Computed values

With HSE06, we obtain for a Si dangling bond (backed by three C) with added S near the interface of SiO2 on the polar faces of 4H-SiC (0.8 Å into the 4H-SiC from interface 1, the Si face, (0001), of 4H-SiC against SiO2) (remark: one site in one model; shallow levels aren't counted; a lower structure may be missing; the passivant also bonds to other atoms; its rebonding leaves an atom further out short of a bond; its depth differs with its charge) a thermodynamically stable charge state with E_F at the 4H-SiC valence band maximum of 1 e and a q at E_F = E_CBM (4H-SiC) of -1 e.